Simulation summary

Compound	System	Theory	Remark	Result
V_O+H near the interface of the HfO2/SiO2/Si(001) stack (model 2)	d = 1.0 Å from interface 1 (upper Si(001)/a-SiO2 interface) into amorphous SiO2	TASK	one site in one model; the same calculation in HSE06 missed its lab check	+1/0 CTL with respect to the VBM of Si 0.21 eV
O vacancy with added H and OH near the interface of SiO2 on Si(001) (model 2)	0.8 Å from interface 1 on the Si side	HISS	one site in one model; a metastable level in HSE06; a lower structure may be missing; the same calculation in HSE06 missed its lab check	+2/+1 CTL with respect to the VBM of Si 0.47 eV